| Crystal | Symmetry | Case | Theory | Remark | Result |
|---|---|---|---|---|---|
| Ag2Mo2O7 | P-1 | (010) surface | DFT (r2SCAN) | - | surface energy γ 0.29 J/m2 |
| GaAl3P4 | P-43m | - | the study of doping limits (r²SCAN, against HSE06's band edges) | - | p-type dopability limit above the valence band edge -0.13 eV; depth of the n-type pinning level below the bottom of the conduction band -0.66 eV |
| rhombohedral Th4C2O | R-3m | - | DFT (r2SCAN) | - | largest local moment 0.08 μ_B; saturation magnetic polarisation J_s 0.00 T; absolute DOS spin polarization at E_F 0.00 % |
| tetragonal barium bromide chloride | P4/nmm | - | r²SCAN+rVV10 | - | V/N 31.6 Å³ per atom |
| trigonal Ca2Hg7 (0001) | P-3m1 | - | RPBE | relaxed again to a volume 13% larger than its try's | hydrogen adsorption energy calculated with the RPBE functional 0.60 eV |
| Al2Ti5N3 | R-3m | neutral Al vacancy, Al-rich | DFT (r2SCAN) | - | defect formation enthalpy ΔH_f 3.40 eV |
| cinnabar-type mercury selenide | P3_221 | phosphorus replacing selenium | r²SCAN+rVV10, against HSE06's band edges | - | donor level below the CBM 0.97 eV; energy of the defect's acceptor level (E_VBM = 0) 0.45 eV; deepest defect level measured from the nearest band edge 0.45 eV |
| MgGeAs2 | I-42d | - | r²SCAN+rVV10 | - | crystal elongation from the Wulff construction 1; ECS flatness 1.03; surface area fraction of the dominant form on the equilibrium crystal shape 44 %; weighted surface energy of the Wulff shape 0.817 J/m2; E_f of a 5 nm nanoparticle -0.187 eV per atom; particle sphericity from the Wulff construction 0.94 |
| triclinic Zn(IO3)2·2H2O | P-1 | - | r²SCAN+rVV10 | - | enthalpy of formation -0.84 eV per atom |
| monoclinic diselenium pentoxide (101) | P2_1/c | - | r²SCAN+rVV10 | - | surface energy γ 0.18 J/m2 |
| tetragonal MgTiGa2 (111) | P4/mmm | - | DFT (r2SCAN) | on (111), next to Ti | dissociative adsorption barrier of gas-phase CH4 (r2SCAN) 1.002 eV; r2SCAN transition-state energy for CH4 dissociation 1.00 eV |
| tetragonal SmNi2Sn2 | P4/nmm | - | DFT (r2SCAN) | - | V/N 19.4 Å³ per atom |
| hexagonal MgAu2Ga | P6_3/mmc | - | r²SCAN+rVV10 | - | incompressibility 113 GPa |
| triclinic CsSnS3 | P-1 | - | DD-r²SCANH with spin-orbit coupling | - | energy by which the lowest direct gap exceeds the band gap with the DD-r2SCANH functional 0.07 eV |
| monoclinic KLiGd2Mo4O16 | C2/c | - | DFT (r2SCAN) | the magnetic order is undecided | net magnetic moment μ 0.00 μB/atom |
| tetragonal AgIn3As2Se2 | P-4m2 | - | hybrid DFT (HSE06) | - | net magnetic moment μ 0.00 μB/atom |
| YIrSi3 | I4mm | (213) surface | DFT (r2SCAN) | - | surface energy γ 1.43 J/m2 |
| tetragonal Cu2InO4 | I4_1/a | - | r²SCAN+U | - | largest local moment 0.63 μ_B; saturation magnetic polarisation J_s 0.00 T |
| tetragonal Cd4Te2SeS | I-42m | - | r²SCAN+rVV10 | - | volumetric mass density 5.56 g cm⁻³; formation energy ΔE_cp relative to the most competing phases 26 meV per atom; atomisation energy per atom 2.62 eV per atom |
| hexagonal Zr5Al3N | P6_3/mcm | magnesium in an interstitial position | DFT (r2SCAN) | in a cell of 18 atoms | binding energy of an extra magnesium atom to the host lattice -2.98 eV; insertion voltage V_ins (one Mg atom added) -1.49 V; volume change on inserting one Mg atom 20.8 Å³ |
| triclinic Ag8GaAs7Se16 | P-1 | - | r²SCANh | - | enthalpy of formation -0.14 eV per atom |
| AgCu7Ge8O8N8 | Cm | - | DFT (r2SCAN) | - | electronic contribution to the dielectric constant from r2SCAN 5.08 |
| triclinic Bi8NiSi7O28 | P1 | - | DFT (r2SCAN) | - | G-modulus 41 GPa; modulus of elasticity in tension 103 GPa |
| kesterite CZTSe (213) | - | - | DFT (r2SCAN) | - | surface energy γ 0.47 J/m2 |